First-principles data

With transition-state theory with Eckart tunneling on ωB97M-V//ωB97X-D3(BJ), we obtain for the gas-phase oxidative addition of H2O to Ru(CH2CHCH2)2 to form RuH(CH2CHCH2)2(OH) (remark: this method missed its lab check on rates; may be far slower at low pressure) a common logarithm of the limiting high-pressure reaction probability per collision at 100 °C of -10.0, a common logarithm of the limiting high-pressure reaction probability per collision at 200 °C of -8.9, a common logarithm of the limiting high-pressure reaction probability per collision at 300 °C of -8.2 and a common logarithm of the limiting high-pressure reaction probability per collision at 400 °C of -7.6.

With transition-state theory with Eckart tunneling on ωB97M-V//ωB97X-D3(BJ) (ωB97X-V for some structures), we obtain for the gas-phase abstraction Ni(dmap)2 + OH → Ni(CH3N(CH2)CH2CH(CH3)O)(dmap) + H2O (dmap: 1-dimethylamino-2-propoxide) (remark: not checked against measurements; overstated, as the saddle lies below the reactants) a common logarithm of the limiting high-pressure reaction probability per collision at 100 °C of -0.2, a common logarithm of the limiting high-pressure reaction probability per collision at 200 °C of -0.7, a common logarithm of the limiting high-pressure reaction probability per collision at 300 °C of -1.2 and a common logarithm of the limiting high-pressure reaction probability per collision at 400 °C of -1.5.

Calculations on the gas-phase protolysis MnCp2 + CH3C(O)OH → Mn(CH3C(O)O)Cp + CpH with transition-state theory with Eckart tunneling on ωB97M-V//ωB97X-D3(BJ) (remark: this method missed its lab check on rates; a ground state's spin is unsure) yield a common logarithm of the limiting high-pressure reaction probability per collision at 100 °C of -5.3, a common logarithm of the limiting high-pressure reaction probability per collision at 200 °C of -5.3, a common logarithm of the limiting high-pressure reaction probability per collision at 300 °C of -5.2 and a common logarithm of the limiting high-pressure reaction probability per collision at 400 °C of -5.2.

With transition-state theory with Eckart tunneling on ωB97M-V//ωB97X-D3(BJ), we obtain for the gas-phase protolysis SiI3OCH3 + HI → SiI4 + CH3OH (remark: this method missed its lab check on rates) a common logarithm of the limiting high-pressure reaction probability per collision at 100 °C of -19.3, a common logarithm of the limiting high-pressure reaction probability per collision at 200 °C of -16.3, a common logarithm of the limiting high-pressure reaction probability per collision at 300 °C of -14.3 and a common logarithm of the limiting high-pressure reaction probability per collision at 400 °C of -12.9.

With transition-state theory with Eckart tunneling on ωB97M-V//ωB97X-D3(BJ), we obtain for the reaction CrO2Cl2 + CH3CH(CH3)OH → CrO2(CH3CH(CH3)O)Cl + HCl in the gas phase (remark: this method missed its lab check on rates) a common logarithm of the limiting high-pressure reaction probability per collision at 100 °C of -13.0, a common logarithm of the limiting high-pressure reaction probability per collision at 200 °C of -11.6, a common logarithm of the limiting high-pressure reaction probability per collision at 300 °C of -10.7 and a common logarithm of the limiting high-pressure reaction probability per collision at 400 °C of -10.0.

With transition-state theory with Eckart tunneling on ωB97M-V//ωB97X-D3(BJ), we obtain for gas-phase ligand exchange between SiH2I2 and SiCl(CH3)3 to form SiH2ClI and SiI(CH3)3 (remark: not checked against measurements) a common logarithm of the limiting high-pressure reaction probability per collision at 100 °C of -28.5, a common logarithm of the limiting high-pressure reaction probability per collision at 200 °C of -23.6, a common logarithm of the limiting high-pressure reaction probability per collision at 300 °C of -20.5 and a common logarithm of the limiting high-pressure reaction probability per collision at 400 °C of -18.3.

With transition-state theory with Eckart tunneling on ωB97M-V//ωB97X-D3(BJ), we obtain for the gas-phase abstraction Ni(dmap)2 + CH3 → Ni(CH3N(CH3)CH2C(CH3)O)(dmap) + CH4 (dmap: 1-dimethylamino-2-propoxide) (remark: not checked against measurements) a common logarithm of the limiting high-pressure reaction probability per collision at 100 °C of -6.5, a common logarithm of the limiting high-pressure reaction probability per collision at 200 °C of -6.0, a common logarithm of the limiting high-pressure reaction probability per collision at 300 °C of -5.5 and a common logarithm of the limiting high-pressure reaction probability per collision at 400 °C of -5.2.

Calculations on the gas-phase insertion Pt(MeCp)(CH3)3 + GeH2 → Pt(GeH2CH3)(MeCp)(CH3)2 with transition-state theory with Eckart tunneling on ωB97M-V//ωB97X-D3(BJ) (remark: this method missed its lab check on rates; part of the path wasn't followed, so the barrier may be higher; overstated, as the saddle lies below the reactants; may be far slower at low pressure) yield a common logarithm of the limiting high-pressure reaction probability per collision at 100 °C of -5.1, a common logarithm of the limiting high-pressure reaction probability per collision at 200 °C of -5.0, a common logarithm of the limiting high-pressure reaction probability per collision at 300 °C of -5.0 and a common logarithm of the limiting high-pressure reaction probability per collision at 400 °C of -4.9.

With transition-state theory with Eckart tunneling on ωB97M-V//ωB97X-D3(BJ) (ωB97X-V for some structures), we obtain for gas-phase ligand exchange between WH2(O)F2 and SiH4 to form WH3(O)F and SiH3F (remark: not checked against measurements) a common logarithm of the limiting high-pressure reaction probability per collision at 100 °C of -10.1, a common logarithm of the limiting high-pressure reaction probability per collision at 200 °C of -8.9, a common logarithm of the limiting high-pressure reaction probability per collision at 300 °C of -8.0 and a common logarithm of the limiting high-pressure reaction probability per collision at 400 °C of -7.5.